First-principles data

[non-spin-polarized r²SCAN+rVV10//rev-vdW-DF2] reaction Ti(CH3)Cl* → Ti(CH3)* + Cl* on C54-TiSi2(131) (remark: the same calculation in rev-vdW-DF2 missed its lab check; these minima needn't be the lowest): forward barrier height from the neighboring reactant-side minimum to the saddle point = 1.441 eV, reverse barrier from the local minimum just after the transition state = 0.414 eV